Simulation summary

r2SCAN gives SnSi$_{11}$ (Cm) a formation energy from the elements of 0.06 eV/atom.

PET-MAD-S 1.6 (machine-learned potential) gives a $\mathrm{Ti_{V}}$ center in VMo$_3$N$_4$ (P$\bar{3}$m1) (on 1 of 4 sublattice sites) a substitution energy E$_{sub}$ of -1.17 eV.

PBE predicts that TiPdSi$_2$(010) surface (P2$_1$/m) (film thickness 7.0 Å) has an E$_{vac}$ − E$_F$ of 4.47 eV.

PET-MAD-S 1.6 (machine-learned potential) gives HfPdSi(001) surface (Pnma) (film thickness 15.0 Å) a surface formation energy of 2.54 J m-2.

PBE+D3 gives alpha-Ga$_2$O$_3$(0001) surface (R$\bar{3}$c) (film thickness 4.5 Å) a calculated band-gap energy of 2.45 eV. Experiment gives bulk Ga2O3 (α, corundum, R-3c) a band gap of 5.1 eV.

PBE gives V$_2$WTi(110) surface (Fm$\bar{3}$m) (film thickness 8.7 Å) (remark: doubtful: it includes the strain energy of another functional's geometry) a surface formation energy of 2.33 J m-2.

PBEsol gives InAlPAs (R3m) an atomic volume of 24.0 Å^3/atom.

PBE gives a $\mathrm{Au_{Zn}}$ center in Cd$_2$ZnS$_2$Se (P3m1) (on 1 of 4 sublattice sites) a lattice constant a of 4.139 angstrom, a c-axis lattice parameter of 10.27 angstrom, a mean dopant-site bond length (CN = 4) of 2.558 angstrom and a volume change per atom of 0.583 %.

PBE gives a $\mathrm{Al_{Si}}$ center in TaSiC$_2$ (R3m) (on 1 of 7 sublattice sites) a lattice constant a of 3.241 angstrom, a c-axis lattice parameter of 16.59 angstrom, a mean dopant-site bond length (CN = 4) of 2.067 angstrom and a volume change per atom of 1.039 %.

LDA predicts that K$_2$CdSiSe$_4$(100) surface (I$\bar{4}$) (film thickness 7.5 Å) (remark: doubtful: it includes the strain energy of another functional's geometry) has a surface formation energy of 0.28 J m-2.

PBE+D3(BJ) gives a $\mathrm{Fe_{Mo}}$ center (site 1 of 3) in NbMo$_3$S$_8$ (Pmm2) (on 1 of 6 sublattice sites) a lattice constant a of 3.189 angstrom, a lattice parameter b of 11.79 angstrom, a c-axis lattice parameter of 5.524 angstrom, a mean dopant-site bond length (CN = 6) of 2.309 angstrom and a volume change per atom of -1.159 %.

r2SCAN gives N substituting for O (4-fold site) in CaRhO3 (Cmcm) (5.56% N) a density of electronic states g(E) within roughly 0.4 eV on either side of the Fermi level of 0.296 states/eV per atom, a near-E$_F$ spin polarization of -52.46 %, a net magnetic moment of the simulation cell (spin only) of 3.033 μ_B and a max. atomic spin moment m$_s$ of 0.544 μ_B.

r²SCAN+D3(BJ) predicts that BaSrTi2O6 (Cm) has an atomic volume of 12.3 Å^3/atom.

PBE+D3(BJ) gives a sheet of HfNbS4 (P2/m) (1 layer) (remark: doubtful) a density of electronic states g(E) within roughly 0.2 eV on either side of the Fermi level of 0.409 states/eV per atom.

r2SCAN gives the (110) surface of Sc4InN5 (I4/mmm) (6.8 Å film) a surface formation energy of 1.26 J m-2.

SevenNet-0 (machine-learned potential) gives AgNiAl(110) surface (I4mm) (film thickness 10.6 Å) a surface formation energy of 1.28 J m-2.